* amorphous Ga-Zn oxide (Ga:Zn = 5:1), O atom (bonded to 3 Ga at 1.84 to 2.10 Å), defect-free, quenched sample 7: r2SCAN with semicore states (remark: such values missed their lab check; a learned potential made the glass) ¹⁷O QCC (C_Q) 6.58 MHz
* amorphous In-Ga-Zn oxide (In:Ga:Zn = 3:1:2), O atom (bonded to 3 In and 1 Zn; 3.92 Å from the defect) at an O vacancy holding two H (charge 0; as two H on metals; the missing O was bonded to 1 In and 2 Zn; nearest metals Zn at 2.0 Å, In at 2.0 Å, Zn at 2.3 Å, In at 3.2 Å and Ga at 3.5 Å): HSE06 on r2SCAN geometries (remark: such values missed their lab check; a learned potential made the glass) ¹⁷O QCC (C_Q) -3.06 MHz
* zinc-blende CdS, Bi on the S site: r2SCAN (remark: the spin is unsure) m_loc(Bi), q = 0, PAW-sphere projection 0.42 μ_B
* amorphous mixed oxide of indium, gallium and zinc in the atomic proportions 3:1:1, Zn atom (neighbours O at 1.93, 1.96 and 2.03 Å; H at 1.75 Å; nearest metal Ga at 2.89 Å; 1.75 Å from the defect) at an O vacancy with one H 2.2 Å away (charge 0; as H on metal; the missing O was bonded to 2 In and 1 Ga; the metals nearest to the vacant site are In at 1.7 Å, Ga at 1.9 Å, In at 2.9 Å, Zn at 3.2 Å and In at 3.4 Å): HSE06 on r2SCAN geometries (remark: a learned potential made the glass; it may ionize in a larger cell; this form is never the stable one in HSE06) s-orbital spin population in the atom's PAW sphere 0.013 electrons, p spin population ρ_p inside the atom's PAW sphere 0.020 electrons, d-projected spin population within the atomic PAW sphere 0.008 electrons
* pristine m-HfO₂(1̄11) surface, band of the symmetric Hf-F stretch of F bonded to two Hf (mixed with the Hf-F stretch of F bonded to Hf and Mo; one mode per cell) at the reacting site after the step MoF6 → MoF5* + F*, simulation cell of 1.3 nm²: r2SCAN+rVV10 (remark: other bonds also changed, which the equation doesn't show; the product may have lower forms) avg. bond length (stretching bonds) 2.122 Å, Cartesian spring constant between the bonded atoms along the internuclear axis 5.2 eV/Å²
* amorphous InGaZnO4 (cooled at 3 K/ps), O atom (of those within 4 Å) whose 1s level changes most at an O vacancy (charge 0): LAK on r2SCAN geometries (remark: such values missed their lab check; a learned potential made the glass; some sites may ionize in a larger cell; some sites include a lasting rearrangement of the glass) ¹⁷O C_Q magnitude (mean of 31 sites) 3.70 MHz, smallest absolute ¹⁷O NQCC (C_Q) of 31 oxygen sites 1.38 MHz, maximum magnitude of the ¹⁷O quadrupolar coupling constant C_Q over 31 sites 5.37 MHz, site-to-site variation in the absolute ¹⁷O quadrupole coupling constant C_Q (1σ, 31 sites) 1.08 MHz, average magnitude of C_Q = e²qQ/h for ¹⁷O over the 5 sites with a bonding environment of 1 In and 2 Ga 4.83 MHz
* MoP (No. 187), Pdᵢ diffusion: r2SCAN Bader charge of Pd in the lowest-energy configuration -0.83 e, Pd magnetic moment in the lowest-energy configuration 0 μ_B, relaxation volume in the lowest-energy state 20.9 Å³, shortest Pd–P interatomic distance in the most stable configuration 2.14 Å, shortest Pd–Mo interatomic distance in the most stable configuration 2.61 Å
* amorphous In-Zn oxide (In:Zn = 1:3), O atom (bonded to 1 In and 4 Zn; 2.66 Å from the defect) at an O vacancy holding one H (charge -1; as H on metal; the missing O was bonded to 1 In and 3 Zn; nearest metals Zn at 1.9 Å, Zn at 2.1 Å, Zn at 2.1 Å, In at 2.2 Å and Zn at 3.1 Å): r2SCAN (remark: such values missed their lab check; a learned potential made the glass; it may ionize in a larger cell; metals trap two of the electrons, and in HSE06 such forms are almost never as stable as charge +1) ¹⁷O QCC (C_Q) 1.42 MHz, asymmetry parameter of the nuclear quadrupole interaction 0.59
* AlN(101̄0) with 1 ML of NH₂ on Al and 1 ML of H on N (1 ML = one per top-layer atom of that element), Mg atom (in C5H5Mg; bonded to 3 C, and to 2 N of the surface) of the adsorbed product of the step N-H* + MgCp2 → N-Mg(C5H5)* + CpH, surface coverage 1.08 nm⁻²: r2SCAN on r2SCAN+rVV10 geometries (remark: the product may have lower forms) ground-state QTAIM charge of Mg 1.64 e, final-state Bader charge of Mg, including the core-hole charge 2.04 e, increase in the adsorbate's Bader electron population with the core hole (an overestimate of the charge transfer) 0.32
* beta-Ga₂O₃, complex formed by Li on the Ga site and an interstitial H atom, charge +1, spin 1, on the Ga site with 4 O at a mean 1.84 Å, about Cs symmetry, nucleus: O with 1 Li at 1.88 Å and 2 Ga at 1.89 to 2.00 Å, with the most spin, mean of 2 alike: r2SCAN on HSE06 geometries (remark: in a test radical the isotropic part was over 25% off the all-electron value) Fermi contact hyperfine coupling a_iso of ¹⁷O -51.2 MHz, ¹⁷O anisotropic hfi parameter (A∥ − a)/2 -56.3 MHz
* gaseous MoCl5(hmds), name: (bis(trimethylsilyl)amido)pentachloromolybdenum: ωB97M-V//ωB97X-D3(BJ) Mo(4d) character of the attached electron's orbital at the anion's equilibrium geometry 63 %, Cl(3p) character of the attached electron's orbital at the anion's equilibrium geometry 34 %, root-mean-square (RMS) radius of the orbital occupied by the extra electron in the geometry-optimized anion 1.7 Å
* reaction Cu(hfac)2(g) + 3 (CH3)3CNH2(g) → Cu(s) + Hhfac(g) + 3 CH3C(CH2)CH3(g) + 3 HCN(g) + 2 CO(g) + 6 HF(g), Hhfac: hexafluoroacetylacetone (enol), hfac: hexafluoroacetylacetonate: ωB97M(2) with measured sublimation enthalpies (remark: the same calculation in ωB97M-V missed its lab check) heat of reaction at 298 K (ΔH) 4.33 eV
* In-Zn-O in the amorphous phase (In:Zn at. ratio 5:1), In atom (bonded to 5 O; 3.16 Å from the defect) at interstitial H (charge -1; as H on metal; nearest metals In at 1.8 Å, In at 2.1 Å, In at 2.8 Å, In at 3.1 Å and In at 3.2 Å): r2SCAN (remark: such values missed their lab check, which had only other elements; a learned potential made the glass; usually not the lowest form at this charge; the sign means little, as η is near 1) nuclear quadrupole interaction constant C_Q(¹¹⁵In) 151 MHz, asymmetry parameter of the nuclear quadrupole interaction 0.91
* ZB GaAs, Cr on the Ga site, charge -1, spin 2, about Cs symmetry, nucleus: As with 3 Ga at 2.41 to 2.44 Å and 1 Cr at 2.48 Å, 2.48 Å from the atom with the most spin: r2SCAN on HSE06 geometries (remark: the isotropic part lacks core polarization; in a test radical the isotropic part was over 25% off the all-electron value) isotropic hyperfine coupling to arsenic-75 -36.6 MHz, ⁷⁵As anisotropic hyperfine constant b (A∥ = a + 2b) -7.69 MHz
* dissociation of adsorbed CH₃CH₂OH into CH₂CH₂OH* and H* on Ir(111) bearing 1.9 hexafluoroacetylacetonate per nm², 1.61 nm² cell, hfac: hexafluoroacetylacetonate: harmonic transition-state theory on rev-vdW-DF2 (remark: this method missed its lab check on clean surfaces' barriers) log₁₀ of the forward rate constant k_f (s⁻¹) at 200 °C 6.3, log₁₀ of the forward rate constant k_f (s⁻¹) at 300 °C 7.4, log₁₀ of the forward rate constant k_f (s⁻¹) at 400 °C 8.2, log10 k_b (s⁻¹ per site, unit coverages) at 300 °C 8.0
* polar orthorhombic (Pca21) HfO2 with Sr on 6.25% of the cation sites and compensating vacancies on 3.12% of the O sites, with the dopants filling adjacent cation planes in turn, normal to the polar phase's c axis, stress-free, Hf30Sr2O62 cell, uniform polarization reversal with oxygen crossing the cation planes, through Pbcm: r2SCAN (remark: not checked against measurements) switching barrier E_b 165.6 meV per formula unit, relative energy of the reversed state (initial state = 0, dopants not redistributed) -0.1 meV per formula unit, P_s = ΔP/2 along the c axis 61.3 μC/cm²